Task: estimate the HSE06 result for ordered Mg₀.₄Cd₀.₂Zn₀.₄Se (I4̄m2).
Answer: calculated energy band gap 2.64 eV

Task: estimate the SOGGA11-X result for CuCdAlSe₃ (Cm).
Answer: calculated energy band gap 3.28 eV

Task: estimate the BEEF-vdW result for Ba2MnN3 (P-1) (on the lattice of Ca2MnN3).
Answer: calculated energy band gap 0.00 eV

Task: estimate the LDA result for Ba6Ni5S15 (R32).
Answer: calculated energy band gap 0.00 eV

Q: What does r²SCAN give for ordered Li₀.₅Na₀.₅BiTi₂O₆ (Amm2)?
A: The calculated energy band gap is 3.00 eV.

Q: What does r²SCAN give for Ir₈AgAu (P2/m)?
A: The calculated energy band gap is 0.00 eV.

Q: What does GW (G0W0@HSE06) give for SrAg₂GeS₂Se₂ (P1)?
A: The calculated energy band gap is 1.36 eV.

Q: What does r2SCAN+D3(BJ) give for Ti₂Pt₃S₃Se₇ (P3m1)?
A: The calculated energy band gap is 0.00 eV.

Q: What does PBEsol+DMFT give for Na₃RhO₄ (I4/mmm)?
A: The calculated energy band gap is 0.00 eV.

Q: What does r²SCAN give for Lu₄ScAl₅ (P4/mmm)?
A: The calculated energy band gap is 0.00 eV.

Task: estimate the r2SCAN+rVV10 result for TaCo (Pmma) (with the lattice vectors of TaIr).
Answer: calculated energy band gap 0.00 eV

Q: What does HSEsol give for C₁₀H₂₂MnN₄O₁₆P₄ (P1̄) (P = 5 GPa)?
A: The calculated energy band gap is 4.49 eV.